DFT results

| Crystal | Space group | System | Functional | Remark | Result |
|---|---|---|---|---|---|
| Ru2Al3 | I4/mmm | - | BLYP | - | density of states within about 0.2 eV of the Fermi energy 0.277 states/eV per atom |
| (110)-oriented half-Heusler NiMnSb surface | F-43m | 4.2 Å film | DFT-PBE | - | density of states within about 0.2 eV of the Fermi energy 0.663 states/eV per atom; spin polarisation of the electronic states near the Fermi level 63.79 %; largest on-site spin moment 3.799 μ_B |
| MgAg2Cd | Fm-3m | neutral Cd-on-Ag antisite, 32-atom cell | DFT-r2SCAN | - | average nearest-neighbor outward relaxation at the defect site 0.051 Å; maximum displacement of a host atom from its unrelaxed position 0.066 Å |
| Pd3Sb4 | C2/m | - | SevenNet-0 (machine-learned potential) | - | Hill-averaged shear modulus G_H 11.47 GPa; E_Hill 32.92 GPa; max. Γ phonon freq. (computed cell) 147.2 cm-1; Poisson's ratio (Voigt–Reuss–Hill average) 0.435; v_L (polycrystal) 3.382 km/s; v_t (polycrystal) 1.150 km/s |
| Li2CaGeO4 | I-42m | (100) surface, 10.3 Å film | DFT-PBE | - | ionization energy 6.97 eV |
| (001)-oriented barite-type KO4Cl surface | - | 11.2 Å film | PBE0@PBE | - | ionization energy 9.12 eV |
| ZrPtS2Se2 | Pm | nanosheet, 2 layers | rev-vdW-DF2 | doubtful | EA 5.61 eV |
| CsErSe4 | P4/nbm | - | DFT-PBEsol | not the ground state | volume 28.2 Å³/atom |